| compound | space group | system | method | remark | result |
|---|---|---|---|---|---|
| titanium trialuminide | I4/mmm | free-standing (112) slab, 0.91 nm thick,, D0_22, 4 atomic layers thick, T = 300 K, transport along [1-10] | RPBE on rescaled r²SCAN geometries | not checked against measurements; functionals differ widely on its moments | ballistic conductance per width 4.31 G₀/nm; ballistic conductance per cross-sectional area 0.360 ×10¹⁵ S/m²; ratio to the bulk's ballistic conductance per area 0.753; ratio to the bulk's conductivity (at the same constant relaxation time) 0.411 |
| rutile tin(IV) oxide | P4<sub>2</sub>/mnm | Cu<sub>i</sub>, q = +2, S = 1/2, n<sub>def</sub> = 1 × 10²⁰ cm⁻³, no scattering by free electrons or holes | HSE06 (partly with r²SCAN force constants) + T-matrix and Boltzmann transport | the same calculation in r2SCAN missed its lab check on dopants that give free carriers; the defect's scattering is probably a little low; leaves out scattering by the defect's spin or reorientation | mean phonon-defect scattering rate (1.5 THz) 4.0 ns⁻¹; mean phonon-defect scattering rate (2 THz) 17 ns⁻¹; mean phonon-defect scattering rate (3 THz) 88 ns⁻¹; mean phonon-defect scattering rate (4 THz) 100 ns⁻¹; mean phonon-defect scattering rate (6 THz) 120 ns⁻¹; mean phonon-defect scattering rate (8 THz) 110 ns⁻¹ |
| O adatom on Rh(211) precovered with 7.9 O atoms per nm² | - | slab cell with a surface area of 1.78 nm² | rev-vdW-DF2 | the layer rearranges into a higher form than its reference, and a lower one may exist | shortest bond from adsorbate O to surface Rh 1.97 Å |
| β-phase Si<sub>3</sub>N<sub>4</sub> (0001) surface with areal densities of 6.0 NH<sub>2</sub>/nm² and 6.0 NH/nm² | - | band of the symmetric N-H stretch of hydrogen-bonded NH2 bonded to Ru and Si (one mode per cell) at the reacting site after the step Ru(dmbd)(CO)3 → Ru(dmbd)(CO)2* + CO (dmbd = 2,3-dimethylbutadiene), 1.5 nm² per periodic cell | DFT (PBEsol) | not checked against measurements; the product may have lower forms | infrared intensity (per cell, field normal to the surface) 24 km/mol |
| (001) SnF<sub>4</sub> surface | - | reaction Sn(NMe2)3* + F* + HNMe2(g) → Sn(NMe2)4* + HF(g) at a top Sn atom (originally bonded to 6 F), 1.65 nm² slab cell | rev-vdW-DF2//r²SCAN+rVV10 | not checked against measurements; a state may be metastable | reaction energy of the ligand's uptake 0.75 eV |
| the aqueous cleavage of the Si-Ge bond of Si(GeH3)(OH)2-GeH3 (a cluster model of SiGe) by HF | - | 4 further explicit waters, etchant at 1 mol/L, associative path | r²SCAN-D4/SMD//B3LYP-D4 | this method missed its lab check; ωB97M-V's barriers for Ge and SiGe are far above those from measured etch rates | Gibbs energy barrier at 25 °C (largest rise from the reactants or any minimum reached first) 44.7 kJ/mol; log10 of the Eyring rate per bond in s⁻¹ (25 °C, 1 mol/L of etchant) 5.0 |
| Mo(CH<sub>2</sub>CHCH<sub>2</sub>)<sub>4</sub> adsorbed on Mo(110) with an O precoverage of 9.1 nm⁻² | - | slab cell with a surface area of 1.75 nm² | rev-vdW-DF2 | - | shortest bond from adsorbate C to surface Mo 2.29 Å; longest Mo-C bond length within the adsorbate 2.58 Å; longest C-C bond length within the adsorbate 1.49 Å |
| gaseous RuFCl2 | - | name: dichlorofluororuthenium | binary-encounter-Bethe (BEB) theory on G0W0 levels//ωB97X-D3(BJ) | not checked against measurements | peak total electron-impact ionization cross section 12.9 Å²; electron energy at the peak of the ionization cross section 80 eV |
| reaction Ni(CH2CHCH2)(Cp)* → Ni(CH2CCH2)(Cp)* + H* on Si-terminated NiSi2(111) precovered with 5.2 I per nm² | - | slab cell with a surface area of 1.15 nm² | harmonic transition-state theory on r²SCAN+rVV10//rev-vdW-DF2 | the same calculation in rev-vdW-DF2 missed its lab check on clean surfaces' barriers; may be too fast, as any rise to the separated fragments isn't counted | log10 of the forward rate constant in s⁻¹ (200 °C) 4.7; log10 of the forward rate constant in s⁻¹ (300 °C) 6.1; log10 of the forward rate constant in s⁻¹ (400 °C) 7.2 |
| a-InGaZnO<sub>4</sub> surface with an areal OH density of 6.9 × 10¹⁴ cm⁻² | - | reaction O-H* + SnCl4 → O-SnCl3* + HCl (first ligand exchange), A<sub>cell</sub> = 1.16 nm² | rev-vdW-DF2//r²SCAN+rVV10 | not checked against measurements; one patch of a glass that a learned potential made | adsorption energy before reaction (negative if bound) -1.69 eV |
| the aqueous cleavage of the Si-Si bond of SiF3-SiH2PH2 (a cluster model of phosphorus-doped silicon) by HF | - | 3 further explicit waters, etchant at 1 mol/L, associative path | PBE0-D3(BJ)/SMD//B3LYP-D4 | this method missed its lab check | Gibbs energy barrier at 25 °C (largest rise from the reactants or any minimum reached first) 111.3 kJ/mol; log10 of the Eyring rate per bond in s⁻¹ (25 °C, 1 mol/L of etchant) -6.7 |
| HF-exposed α-quartz SiO<sub>2</sub>(0001), 9.7 F nm⁻², with 1.4 HF nm⁻² adsorbed | - | 1.44 nm² slab cell | r²SCAN+rVV10 | a rebuilt layer, which a real surface needn't reach | mean Bader charge before the modification (surface Si bonded to 1 F of the added atoms) 3.37 e; mean Bader charge after the modification (surface Si bonded to 1 F of the added atoms) 3.38 e; mean length of the intact back bonds to O before the modification (surface Si bonded to 1 F of the added atoms) 1.610 Å; mean length of the intact back bonds to O after the modification (surface Si bonded to 1 F of the added atoms) 1.603 Å |